Q: What does r2SCAN+rVV10 give for the (0001) surface plane of HfCl2 (hafnium chloride) (space group P6_3/mmc, #194)?
A: The semilocal IP is 3.78 eV and the semi-local DFT electron affinity (EA) is 2.85 eV.

Task: estimate the r2SCAN+rVV10 result for the (01-12) surface of BeCO3 (space group P3121).
Answer: semilocal IP 8.21 eV and semi-local DFT electron affinity (EA) 1.54 eV

Q: What does r2SCAN give for the (110) surface plane of pseudobrookite Sc2TiO5 (against: GaAs)?
A: The semilocal IP is 6.68 eV and the semi-local DFT electron affinity (EA) is 3.05 eV.

Task: estimate the r2SCAN+rVV10 result for the (100) surface plane of KMgAs (potassium magnesium arsenide) (space group P4/nmm, #129) (atoms: as cut).
Answer: semilocal IP 4.13 eV and semi-local DFT electron affinity (EA) 2.34 eV